DFT results

compound & symmetry & case & theory & remark & top optical phonon [cm-1] \\
\hline
Al2PN & P-4m2 & at 2 GPa & GGA-PBE & without LO-TO splitting & 525 \\
HfVSi2 & Cmmm & - & GGA-PBE & without LO-TO splitting & 360 \\